First-principles data

α-cristobalite SiO2(101) surface with 4.9 single silanol groups per nm², band of the bend of CH bonded to two C and Ru (mixed with the C-C stretch of CH bonded to two C and Ru; the highest in wavenumber of 5 such; 2 modes per cell) at the reacting site before the step O-Ru(C5H5)* + HCOOH → O-Ru(O2CH)* + CpH (earlier: RuCp2 binds at O-H and loses Cp as CpH), 1.6 nm² supercell by rev-vdW-DF2 (remark: such values missed their lab check in r2SCAN+rVV10) → intensity-weighted mean harmonic frequency 1378 1/cm